First-principles data

Formula & Functional & Remark & k$_{ex}$ per path, adatom ↔ surface atom (T = 25 °C) [s⁻¹] & k$_{ex}$ per path, adatom ↔ surface atom (T = 100 °C) [s⁻¹] & k$_{ex}$ per path, adatom ↔ surface atom (T = 250 °C) [s⁻¹] & k$_{ex}$ per path, adatom ↔ surface atom (T = 400 °C) [s⁻¹] \\
\hline
Ni/Cu(100) (single adatom, 3% biaxial compression) & transition-state theory on RPBE with r²SCAN+rVV10's prefactor & not checked against measurements; the prefactor is assumed, and may be tenfold off & 0.015 & 11 & 22000 & 1.5e+06 \\